compound, symmetry, case, theory, "share of the ballistic conductance (layer 7 from the top, Ta) [%]", "share of the ballistic conductance (layer 8 from the top, N) [%]", "share of the ballistic conductance (layer 9 from the top, Ta) [%]", "share of the ballistic conductance (layer 10 from the top, N) [%]", "share of the ballistic conductance (layer 11 from the top, Ta) [%]", "share of the ballistic conductance (layer 12 from the top, N) [%]"
TaN, Fm-3m, "isolated 2.92 nm thick (111) slab, conduction along [10-1] at 300 K, decomposed by atomic-sphere projection, 23 layers of atoms, each face ending in tantalum", r2SCAN, 7.5, 1.3, 7.4, 1.4, 7.6, 1.4